Calculated properties

- apatite-type Ba5Os3O15Cl, 600 K: r2SCAN frequency below which phonons contribute 50% of κL in 100 nm grains 31 cm-1, frequency below which phonons contribute 90% of κL in 100 nm grains 325 cm-1
- Sc2CF2 (P-3m1, no. 164), 600 K: r2SCAN+rVV10 frequency below which phonons contribute 50% of κL in 100 nm grains 140 cm-1, frequency below which phonons contribute 90% of κL in 100 nm grains 365 cm-1
- BaCaZnBi2 (Cmc21, no. 36), 300 K: r2SCAN+rVV10 frequency below which phonons contribute 50% of κL in 100 nm grains 44 cm-1, frequency below which phonons contribute 90% of κL in 100 nm grains 108 cm-1
- K2CaMgSb2 (P-4m2, no. 115), 600 K: r2SCAN+rVV10 frequency below which phonons contribute 50% of κL in 100 nm grains 45 cm-1, frequency below which phonons contribute 90% of κL in 100 nm grains 123 cm-1
- CrSbS4 (C2/m, no. 12), 600 K: r2SCAN+rVV10 frequency below which phonons contribute 50% of κL in 100 nm grains 88 cm-1, frequency below which phonons contribute 90% of κL in 100 nm grains 163 cm-1
- CsV3O8 (P21/m), at 300 K: r2SCAN frequency below which phonons contribute 50% of κL in 100 nm grains 56 cm-1, frequency below which phonons contribute 90% of κL in 100 nm grains 359 cm-1
- BaMg2BiSb (P3m1, no. 156), 300 K: r2SCAN+rVV10 frequency below which phonons contribute 50% of κL in 100 nm grains 52 cm-1, frequency below which phonons contribute 90% of κL in 100 nm grains 87 cm-1
- LiNiPO4 (Cmcm), at 600 K: r2SCAN+U frequency below which phonons contribute 50% of κL in 100 nm grains 113 cm-1, frequency below which phonons contribute 90% of κL in 100 nm grains 302 cm-1
- CaCuO2 (Cmmm), at 300 K: r2SCAN frequency below which phonons contribute 50% of κL in 100 nm grains 129 cm-1, frequency below which phonons contribute 90% of κL in 100 nm grains 322 cm-1
- Sm2SiO4Te (Pbcm, no. 57), 600 K: r2SCAN frequency below which phonons contribute 50% of κL in 100 nm grains 65 cm-1, frequency below which phonons contribute 90% of κL in 100 nm grains 291 cm-1
- platinum sesquisulfide (Pt2S3) (R-3m, no. 166), 600 K: r2SCAN+rVV10 frequency below which phonons contribute 50% of κL in 100 nm grains 87 cm-1, frequency below which phonons contribute 90% of κL in 100 nm grains 139 cm-1
- CuNi3O4 (Cmmm, no. 65), 600 K: r2SCAN+U frequency below which phonons contribute 50% of κL in 100 nm grains 118 cm-1, frequency below which phonons contribute 90% of κL in 100 nm grains 274 cm-1
- HfTa(PO4)3 (R3c, no. 161), 300 K: r2SCAN frequency below which phonons contribute 50% of κL in 100 nm grains 70 cm-1, frequency below which phonons contribute 90% of κL in 100 nm grains 234 cm-1
- terbium disulfide (TbS2) (P21/c, no. 14), 600 K: r2SCAN frequency below which phonons contribute 50% of κL in 100 nm grains 61 cm-1, frequency below which phonons contribute 90% of κL in 100 nm grains 155 cm-1
- nickel selenate (NiSeO4) (Cmcm, no. 63), 600 K: r2SCAN+U frequency below which phonons contribute 50% of κL in 100 nm grains 93 cm-1, frequency below which phonons contribute 90% of κL in 100 nm grains 211 cm-1
- DyP5 (P21/m, no. 11), 300 K: r2SCAN frequency below which phonons contribute 50% of κL in 100 nm grains 71 cm-1, frequency below which phonons contribute 90% of κL in 100 nm grains 174 cm-1
- PbFCl-type samarium oxychloride, 300 K: r2SCAN frequency below which phonons contribute 50% of κL in 100 nm grains 101 cm-1, frequency below which phonons contribute 90% of κL in 100 nm grains 421 cm-1
- Ga2Al4O9 (P-3c1, no. 165), 600 K: r2SCAN frequency below which phonons contribute 50% of κL in 100 nm grains 114 cm-1, frequency below which phonons contribute 90% of κL in 100 nm grains 388 cm-1
- BaSrMgTeO6 (F-43m, no. 216), 300 K: r2SCAN frequency below which phonons contribute 50% of κL in 100 nm grains 100 cm-1, frequency below which phonons contribute 90% of κL in 100 nm grains 329 cm-1
- cobalt(III) phosphate (CoPO4) (Pnma, no. 62), 600 K: r2SCAN+U frequency below which phonons contribute 50% of κL in 100 nm grains 87 cm-1, frequency below which phonons contribute 90% of κL in 100 nm grains 239 cm-1
- Zn2In2S5 (P63mc, no. 186), 600 K: r2SCAN+rVV10 frequency below which phonons contribute 50% of κL in 100 nm grains 58 cm-1, frequency below which phonons contribute 90% of κL in 100 nm grains 112 cm-1
- NaPrO2 (I41/amd, no. 141), 300 K: r2SCAN frequency below which phonons contribute 50% of κL in 100 nm grains 80 cm-1, frequency below which phonons contribute 90% of κL in 100 nm grains 263 cm-1
- MgCd4Te5 (R3m), at 300 K: r2SCAN+rVV10 frequency below which phonons contribute 50% of κL in 100 nm grains 34 cm-1, frequency below which phonons contribute 90% of κL in 100 nm grains 84 cm-1
- Li3Ga(BO3)2 (P-1, no. 2), 600 K: r2SCAN frequency below which phonons contribute 50% of κL in 100 nm grains 76 cm-1, frequency below which phonons contribute 90% of κL in 100 nm grains 234 cm-1
- SrRuVO6 (P3, no. 143), 300 K: r2SCAN frequency below which phonons contribute 50% of κL in 100 nm grains 70 cm-1, frequency below which phonons contribute 90% of κL in 100 nm grains 182 cm-1
- DyNiBi (F-43m), at 300 K: r2SCAN frequency below which phonons contribute 50% of κL in 100 nm grains 76 cm-1, frequency below which phonons contribute 90% of κL in 100 nm grains 121 cm-1
- neodymium aluminate perovskite (R-3c, no. 167), 300 K: r2SCAN frequency below which phonons contribute 50% of κL in 100 nm grains 233 cm-1, frequency below which phonons contribute 90% of κL in 100 nm grains 507 cm-1
- SrCaZnSbP (Cmc21), at 300 K: r2SCAN+rVV10 frequency below which phonons contribute 50% of κL in 100 nm grains 54 cm-1, frequency below which phonons contribute 90% of κL in 100 nm grains 152 cm-1
- Sr6TaO8 (Fm-3m, no. 225), 300 K: r2SCAN frequency below which phonons contribute 50% of κL in 100 nm grains 70 cm-1, frequency below which phonons contribute 90% of κL in 100 nm grains 313 cm-1
- thulium phosphate (TmPO4) (I41/amd, no. 141), 600 K: r2SCAN frequency below which phonons contribute 50% of κL in 100 nm grains 83 cm-1, frequency below which phonons contribute 90% of κL in 100 nm grains 286 cm-1
- YCo3O6 (C2/m, no. 12), 300 K: r2SCAN+U frequency below which phonons contribute 50% of κL in 100 nm grains 195 cm-1, frequency below which phonons contribute 90% of κL in 100 nm grains 353 cm-1
- BaMnRhO6 (P312, no. 149), 600 K: r2SCAN frequency below which phonons contribute 50% of κL in 100 nm grains 76 cm-1, frequency below which phonons contribute 90% of κL in 100 nm grains 295 cm-1